First-principles data

YAl3N4 (Cm, No. 8), point defect Nb_Y, ordered alloy by HSE06 → d_min(Nb–N), q = +2 1.90 Å, magnitude of the Nb displacement from its lattice site for defect charge +2 0.03 Å, d_min(Nb–N), q = +1 1.96 Å, magnitude of the Nb displacement from its lattice site for defect charge +1 0.02 Å, d_min(Nb–N), q = 0 2.02 Å, magnitude of the Nb displacement from its lattice site for defect charge 0 0.15 Å